Calculated properties

non-crystalline In–Ga–Zn oxide with [In]:[Ga]:[Zn] = 1:1:4, Ga atom (bonded to 4 O; 3.87 Å from the defect) at an O vacancy holding one H (charge +1; as H on metal; the missing O was bonded to 1 In and 2 Zn; nearest metals Zn at 1.8 Å, In at 2.0 Å, Zn at 3.0 Å, Zn at 3.1 Å and Ga at 3.1 Å)
functional: r²SCAN
remark: such values missed their lab check; a learned potential made the glass
C_Q(⁷¹Ga): -14.2 MHz
asymmetry η_Q of the quadrupole coupling tensor: 0.78

the aqueous reaction CH3COOH + In(OH)2(AsH2)(H2O) → In(OH)2(OC(O)(CH3))(H2O) + AsH3, undissociated molecules at 1 mol/L in pure water, no explicit solvent
functional: LC-ωPBE-D3(BJ)/SMD//B3LYP-D4
remark: checked against only a few measurements
ΔG of reaction (25 °C): 12.0 kJ/mol

β-Si3N4(0001) surface terminated with 6.0 NH2 and 6.0 NH per nm², band of the antisymmetric N-H stretch of weakly hydrogen-bonded NH2 bonded to Si (2 modes per cell) at the reacting site after the step N-H* + Hf(MeCp)2Me(OMe) → N-Hf(MeCp)2(OMe)* + CH4, simulation cell of 1.5 nm²
functional: GGA-PBEsol
remark: the product may have lower forms
⟨d⟩ of the stretching bonds: 1.023 Å

gaseous CoCp(CO), name: carbonyl(cyclopentadienyl)cobalt
functional: CCSD(T)//ωB97X-D3(BJ)
remark: a ground state's spin is unsure
adiabatic ionisation potential (AIP): 7.42 eV

interstitial F at the (211) twin boundary in θ-CuAl2, solute concentration at the boundary of 1 atom/0.74 nm²
functional: r²SCAN
remark: not checked against measurements
segregation energy of the most favorable segregation site, with respect to an interstitial site in bulk CuAl2 (negative for binding): -0.47 eV

bixbyite In2O3 (space group Ia-3), Na_{In} center, Wyckoff position 24d, coordinated by 6 O at an average distance of 2.19 Å
functional: DD-RSH-CAM
remark: this charge state isn't settled
nearest-neighbour distance d_NN of Na (neighbour: O), charge +4: 2.10 Å
Δr(Na) from the lattice site, q = +4: 0.78 Å
nearest-neighbour distance d_NN of Na (neighbour: O), charge +2: 2.17 Å
Δr(Na) from the lattice site, q = +2: 0.37 Å
nearest-neighbour distance d_NN of Na (neighbour: O), charge +1: 2.18 Å
Δr(Na) from the lattice site, q = +1: 0.36 Å

gas-phase dissociation Zr(OMe)4 → Zr(OMe)3 + OCH3
functional: B2GP-PLYP-D3(BJ)//ωB97X-D3(BJ)
remark: not checked against measurements
bond dissociation energy (BDE) at 0 K: 4.91 eV

parallel bilayer of HfSe2 on GaSe midway between AbbA BcA and AbbA CaB stacking, stacking sequence read from the bottom up, capital letters denote anions, lattice-matched by strain
functional: LDA
remark: not checked against measurements
E − E(AbbA BcA): 24.02 meV per unit cell
d_int (distance between the layers' facing atomic planes): 3.140 Å
electrostatic potential of the top vacuum region relative to the bottom one: -61.1 mV

gaseous TiCpMe⁻, quartet, anion of: (cyclopentadienyl)(methyl)titanium
functional: r²SCAN-D4//ωB97X-D3(BJ)
remark: the doublet is spin-contaminated, so the true gap may differ much; a ground state's spin is unsure; more diffuse functions might bind the anion more
E_elec(S = 1/2) − E_elec(S = 3/2): 0.23 eV

dehydrated amorphous SiO2 surface exposing strained silicon atoms and bearing 1.4 free OH groups per square nanometer, C atom (in C4F6; bonded to 2 F and C, and to O of the surface) of reacted hexafluorobutadiene (inserted into a surface Si-O bond), surface coverage 0.69 nm⁻²
functional: PBEsol ΔSCF on r²SCAN+rVV10 geometries
remark: its lab check passed, but had no case like this; one small patch, and a learned potential made the glass; the surface is metastable, as it has a lower form; other products may be lower
binding energy E_b of the carbon 1s level with respect to the vacuum level of the surface without adsorbates (calibrated to one measured line): 297.08 eV

amorphous gallium zinc oxide with an atomic Ga:Zn ratio of 1:1, metal with a share of the trapped electrons at an O vacancy holding one H (charge -1; with two electrons trapped on metals)
functional: LAK ΔSCF on r²SCAN geometries
remark: not checked against measurements; a learned potential made the glass; without the cell's charged background, about 0.2 eV higher per unit of positive charge; most sites are probably less stable than at charge +1
Ga 2p core-level shift (CLS) averaged over 8 Ga sites and referenced to the mean Ga binding energy in the defect-free film: -0.68 eV
min. ΔBE(Ga 2p) (8 Ga sites, vs. mean Ga BE of the defect-free film): -1.18 eV
Ga 2p core-level binding energy shift relative to the Ga average in the defect-free film (maximum over 8 sites where the atom is Ga): -0.39 eV
Zn 2p core-level shift (CLS) averaged over 4 Zn sites and referenced to the mean Zn binding energy in the defect-free film: -0.05 eV
min. ΔBE(Zn 2p) (4 Zn sites, vs. mean Zn BE of the defect-free film): -0.55 eV
Zn 2p core-level binding energy shift relative to the Zn average in the defect-free film (maximum over 4 sites where the atom is Zn): 0.34 eV

BuNH2 adsorbed on hydroxylated monoclinic ZrO2(-111), with 4.5 bridging OH per nm², non-dissociative adsorption, θ = 0.75 nm⁻²
functional: HSE06-D3//r²SCAN+rVV10
remark: not checked against measurements; a bond of the surface opens
electronic adsorption energy ΔE_ads, exothermic negative: -1.72 eV

rutile-phase TiO2 containing 2 La in place of Ti and 1 vacant O site per 8 formula units, (110) epilayer, +2% biaxial strain, most stable atomic arrangement identified, sp. gr. P1
functional: r²SCAN+rVV10
remark: not checked against measurements; the rutile cell is partly reconstructed; for one orientation of the dopants
strain energy referenced to the fully relaxed, stress-free cell: 20.0 meV per formula unit
average in-plane normal stress (positive in tension): 4.2 GPa

Pt5P2 (space group C2/c), r2SCAN structure, axes b < c < a
functional: PBEsol + Boltzmann transport with a constant mean free path
remark: the same calculation in r2SCAN missed its lab check; a component's sign depends on the scattering that is assumed
direction-averaged initial slope dρ_H/dB of the ordinary Hall resistivity at 295 K (negative if electron-like): 0.593 ×10⁻¹⁰ m³/C

CH2C* on Si-terminated Mo5Si3(110)
functional: optB88-vdW//rev-vdW-DF2
remark: the same calculation in rev-vdW-DF2 missed its lab check
reaction energy of formation from gaseous CH4 and gaseous H2: 1.94 eV

In-for-Hf substitution at the (010)-plane 180° ferroelectric domain wall in o-phase (Pca2_1) Hf0.5Zr0.5O2, wall: locally Pbca with tetragonal pattern reversed and polar layers in register, cation order: alternating planes along c, charge: -1, defect position: (0, 0, 0) in nonpolar parent cell, wall area per defect: 53 Å², wall motion: O crosses cation plane
functional: HSE06 on r²SCAN+rVV10 geometries
remark: not checked against measurements; uncorrected for its images' field, which can attract the wall
E_b (wall step through the defect, easier direction): 0.974 eV
E_a for the wall step through the defect, harder direction: 0.997 eV
maximum cumulative energy rise as the domain wall passes the defect, easier direction: 0.974 eV
ΔE_barrier for the DW to pass the defect, overall, harder direction: 0.997 eV

a-Al2O3 (7.2 OH/nm²), reaction O-H* + butanal → O-(butanal·H)*, supercell area of 1.11 nm²
functional: rev-vdW-DF2//r²SCAN+rVV10
remark: r2SCAN+rVV10 missed its lab check on barriers; one patch of a glass that a learned potential made; other bonds change too; the slab has a lower form
E_TS − E(separated reactants): -0.07 eV

amorphous indium zinc oxide with an atomic In:Zn ratio of 5:1, O atom (bonded to 4 In; 3.09 Å from the defect) at an O vacancy (charge 0; the missing O was bonded to 3 In and 1 Zn; nearest metals In at 1.8 Å, Zn at 2.4 Å, In at 2.6 Å, In at 2.7 Å and In at 3.0 Å)
functional: r²SCAN
remark: such values missed their lab check; a learned potential made the glass; it may ionize in a larger cell
electric quadrupole coupling constant C_Q of the O-17 nucleus: 2.53 MHz
asymmetry η_Q of the quadrupole coupling tensor: 0.44

monoclinic Ga2O3, Zn_{Ga} center, charge +1, spin 1, on the Ga site with 4 O at a mean 1.84 Å, about Cs symmetry, nucleus: Ga with 6 O at 1.92 to 2.06 Å, 2.04 Å from the atom with the most spin, mean of 2 alike
functional: PBEsol on HSE06 geometries
remark: the isotropic part lacks core polarization
gallium-69 contact hyperfine constant: -22.0 MHz
anisotropic part (A∥ − a_iso)/2 of the ⁶⁹Ga hyperfine interaction: 0.14 MHz

organosilica glass (SiCOH) with Si:CH3 = 3:2 (model composition Si27C18O45H54), reaction Si-O + H2 → Si-H + H-O of one molecule with one Si-O bond, one representative site, d(Si–O) = 1.64 Å, ∠Si–O–Si = 134°, attacked Si bound to 3 O + 1 C, leaving O to 2 Si
functional: r²SCAN+rVV10
remark: the glass is a bond-switching model
zero-point shift in the energy of the molecular precursor state at the bond (free gas and empty glass as reference): 0.06 eV
zero-point correction to E_TS, with the free gas and the empty glass as reference: 0.14 eV
ZPVE contribution to the reaction energy ΔE_r (w.r.t. the gas-phase reactant and guest-free glass): 0.24 eV

gas-phase reaction Ge(NEtMe)4 + HF → GeF(NEtMe)3 + HNEtMe
functional: PBE0-D3(BJ)
imaginary frequency of the transition state (absolute value): 153 cm-1
F-H distance of the breaking bond at the TS: 1.433 Å
Ge-N distance of the breaking bond at the TS: 2.018 Å
interatomic distance between nitrogen and hydrogen in the transition state, for the bond that forms: 1.074 Å
interatomic distance between germanium and fluorine in the transition state, for the bond that forms: 2.349 Å

CH4 on the OH/H-terminated Si0.5Ge0.5(100) surface (OH on each dimer's Si, H on its Ge, on alternate sides of the row), non-dissociative adsorption, θ = 0.82 nm⁻²
functional: ωB97M-V//r²SCAN+rVV10
remark: not checked against measurements; one random arrangement of the alloy
electronic adsorption energy ΔE_ads, exothermic negative: -0.17 eV

reaction Ni(CH2CHCH2)(Cp)* + H* → Ni(Cp)* + CH3CHCH2* on Ni-terminated δ-Ni2Si(100) (axes b < a < c)
functional: RPBE//rev-vdW-DF2
remark: only an estimate, as no saddle converged
energy barrier measured from the isolated adsorbed reactants: 0.72 eV

the aqueous cleavage of the Zr-O bond of Zr(OH)3-OZr(OH)3 (a cluster model of ZrO2) by H2SO4, 3 further explicit waters, etchant at 1 mol/L, its parts already together, a path on which the metal first binds the new group
functional: ωB97M-V/C-PCM//B3LYP-D4
remark: this method missed its lab check; in ωB97M-V/SMD it lies below a neighboring minimum, so is no barrier from that side; includes the metal's uptake of water; the metal may hold too few waters; forms with a further bridge, which can be much lower, were left out
Gibbs free energy of the second transition state (H transfer) relative to the separated reactants at 25 °C: -171.6 kJ/mol

fluorinated monoclinic ZrO2(-111), with 18.0 F per nm², reaction Zr* + 4 F* + 2 SiH4(g) → Zr vacancy + ZrH2F2(g) + 2 SiH3F(g) at a top Zr atom (originally bonded to already come out onto the surface, 6.4 Å from its site, and has 6 F), in a rebuilt form of the surface, 1.33 nm² cell
functional: ωB97M-V//r²SCAN+rVV10
remark: r2SCAN+rVV10 missed its lab check on which materials etch; the surface has many rebuilt forms, and lower ones may exist; the surface is metastable, as it has a lower form
overall ΔE per removed atom: 4.69 eV

amorphous In-Ga-Zn oxide (In:Ga:Zn = 1:3:2), O atom (bonded to 2 Ga and 1 Zn; 2.91 Å from the defect) at interstitial H (charge -1; as H on metal; nearest metals Zn at 1.7 Å, Zn at 1.7 Å, Zn at 2.4 Å, Zn at 3.1 Å and In at 3.1 Å)
functional: LAK on r²SCAN geometries
remark: such values missed their lab check; a learned potential made the glass; usually not the lowest form at this charge
electric quadrupole coupling constant C_Q of the O-17 nucleus: 4.96 MHz

HN(CH3)2 on the Al/Ni-terminated (110) surface of NiAl
functional: r²SCAN+rVV10//rev-vdW-DF2
remark: the same calculation in rev-vdW-DF2 missed its lab check on binding energies
harmonic free energy of adsorption at 10 Pa and 200 °C: 0.08 eV
harmonic free energy of adsorption at 10 Pa and 300 °C: 0.33 eV
harmonic free energy of adsorption at 10 Pa and 400 °C: 0.58 eV

wurtzite GaN (space group P63mc), interstitial Ni, net spin 2 μB at charge +2 and 1 μB at charge +1
functional: r²SCAN
remark: one vibration describes it poorly; such values missed their lab check
Huang–Rhys factor in charge state +2, starting from the geometry of charge state +1: 46
ħω_eff, charge state q = +2, along the +2/+1 configuration coordinate: 20 meV
Huang–Rhys factor in charge state +1, starting from the geometry of charge state +2: 45
ħω_eff, charge state q = +1, along the +2/+1 configuration coordinate: 18 meV
emission linewidth at 0 K for electron capture by the +2 charge state: 0.31 eV

[MoOF4(OH)]²⁻(aq), octahedral, S = 1/2
functional: ωB97M-V/SMD//B3LYP-D4 with 12 explicit outer waters
net intrinsic atomic orbital charge of the outer-sphere water molecules: -0.41 e

C (space group Fd-3m), (100) equi-biaxial tensile straining with free Poisson relaxation perpendicular to the plane
functional: r²SCAN
remark: on a k-mesh that may miss the band edges
calculated energy gap E_g at biaxial strain ε = 10%: 1.34 eV
calculated energy gap E_g at biaxial strain ε = 12%: 0.88 eV
calculated energy gap E_g at biaxial strain ε = 14%: 0.46 eV
calculated energy gap E_g at biaxial strain ε = 16%: 0.07 eV
calculated energy gap E_g at biaxial strain ε = 18%: 0.00 eV
calculated energy gap E_g at biaxial strain ε = 20%: 0.00 eV

AlAs (space group F-43m), slip by 1/6[11-2] on (111), in the glide set, beside an intrinsic fault, as in twinning
functional: LDA on r²SCAN geometries
remark: not checked against measurements
γ_usf above the defect-free crystal, relaxed only along the plane normal: 1347 mJ/m²
γ at the end point of the slip curve, zero at the perfect crystal, atoms relaxed only perpendicular to the slip plane: 15.2 mJ/m²

NiSi (nickel silicide) (space group Pnma), migration of the B interstitial, fastest direction: [100], at 1 bar B2H6 and 1 bar H2, dilute limit, compound formation neglected
functional: RPBE + harmonic transition-state theory on rescaled r²SCAN geometries and vibrations
remark: not checked against measurements; a lower path may have been missed
log10 P (permeability in atoms/m/s, T = 100 °C): -9.0
log10 P (permeability in atoms/m/s, T = 400 °C): 7.5
log10 P (permeability in atoms/m/s, T = 800 °C): 15.2